First-principles data

compound; case; functional; remark; log10 of the uptake rate on W(110) over that on SiO2 (150 °C); log10 of the uptake rate on W(110) over that on SiO2 (250 °C); log10 of the uptake rate on W(110) over that on SiO2 (350 °C)
bare W(110) vs. a-SiO2 (4.1 OH/nm²); "initial uptake of HfCl4 after the inhibitor 1,3-diisopropylimidazol-2-ylidene (100 Pa; a full layer wherever it stays), precursor at 10 Pa"; transition-state theory on optB88-vdW//r2SCAN+rVV10 (no better than guessing on published processes); "r2SCAN+rVV10 missed its lab check on sticking probabilities; first steps on ideal surfaces, not a film's selectivity; one patch of a glass that a learned potential made; the slab has a lower form; this approach missed its lab check on selectivity; uptake on SiO2 may be too high; uptake on W(110) may be too high"; 0.0; 0.0; -0.4